Computed values

[ωB97X-D3(BJ)] gaseous Cu(nacnac)(NCMe)⁺, doublet, rearranged, cation of: (acetonitrile)(N,N'-dimethyl-2,4-pentanediiminato)copper: zero-point energy = 6.551 eV
[ωB97X-D3(BJ)] gaseous NbCl4(OtBu)⁺, doublet, cation of: (tert-butoxo)tetrachloroniobium (remark: the ion is at best metastable): zero-point energy = 3.588 eV
[ωB97X-D3(BJ)] gaseous Mg(tBu)2⁺, doublet, cation of: bis(tert-butyl)magnesium: zero-point energy = 6.517 eV
[ωB97X-D3(BJ)] gaseous LaCl3(NMe3)⁻, doublet, anion of: trichloro(trimethylamine)lanthanum: zero-point energy = 3.416 eV
[ωB97X-D3(BJ)] gaseous Sc(OH)(OiPr)2, name: hydroxodiisopropoxoscandium: zero-point energy = 5.691 eV
[ωB97X-D3(BJ)] gaseous Ti(C5Me5)H3, name: trihydrido(pentamethylcyclopentadienyl)titanium: zero-point energy = 6.615 eV
[ωB97X-D3(BJ)] gaseous Mg(EtCp)(NH2), name: amido(ethylcyclopentadienyl)magnesium: zero-point energy = 4.496 eV
[ωB97X-D3(BJ)] gaseous Ti(SiH3)(NMe2)3⁻, doublet, anion of: tris(dimethylamido)(silyl)titanium: zero-point energy = 7.235 eV
[ωB97X-D3(BJ)] gaseous TiEt4, name: tetraethyltitanium: zero-point energy = 6.941 eV
[ωB97X-D3(BJ)] gaseous NbCl5(NCMe)⁻, doublet, in loosely held pieces, anion of: (acetonitrile)pentachloroniobium: zero-point energy = 1.425 eV
[ωB97X-D3(BJ)] gaseous CrO2(OEt)2, name: diethoxodioxochromium: zero-point energy = 4.087 eV
[ωB97X-D3(BJ)] gaseous NbF5(py), name: pentafluoro(pyridine)niobium: zero-point energy = 2.823 eV
[ωB97X-D3(BJ)] gaseous Co(EtCp)F⁻, triplet, anion of: (ethylcyclopentadienyl)fluorocobalt: zero-point energy = 3.821 eV
[ωB97X-D3(BJ)] gaseous SeCl(NEt2), name: chloro(diethylamido)selenium: zero-point energy = 3.858 eV
[ωB97X-D3(BJ)] gaseous NbCl5(SMe2)⁻, doublet, anion of: pentachloro(dimethyl sulfide)niobium: zero-point energy = 2.303 eV
[ωB97X-D3(BJ)] gaseous NiH(dmamp)⁻, doublet, anion of: (1-dimethylamino-2-methyl-2-propoxo)hydridonickel: zero-point energy = 5.564 eV
[ωB97X-D3(BJ)] gaseous Sb(SiMe3)Cl2⁻, doublet, anion of: dichloro(trimethylsilyl)antimony: zero-point energy = 3.097 eV
[ωB97X-D3(BJ)] gaseous LaCp2H, name: bis(cyclopentadienyl)hydridolanthanum: zero-point energy = 4.699 eV
[ωB97X-D3(BJ)] gaseous Co(tBu-dad)2, name: bis(1,4-di-tert-butyl-1,4-diazabutadiene)cobalt: zero-point energy = 15.813 eV
[ωB97X-D3(BJ)] gaseous Ga(OH)(Me-amd)2⁻, doublet, rearranged, anion of: bis(N,N'-dimethylacetamidinato)(hydroxo)gallium (remark: the ion is at best metastable): zero-point energy = 7.551 eV
[ωB97X-D3(BJ)] gaseous TeH(OtBu)⁺, doublet, cation of: (tert-butoxo)hydridotellurium (remark: the ion is at best metastable): zero-point energy = 3.627 eV
[ωB97X-D3(BJ)] gaseous Zr(GeH3)(NMe2)3⁻, doublet, anion of: tris(dimethylamido)(germyl)zirconium: zero-point energy = 7.166 eV
[ωB97X-D3(BJ)] gaseous SeMe(tBu), name: (tert-butyl)(methyl)selenium: zero-point energy = 4.364 eV
[ωB97X-D3(BJ)] gaseous WCl5(thf)⁺, singlet, cation of: pentachloro(tetrahydrofuran)tungsten: zero-point energy = 3.488 eV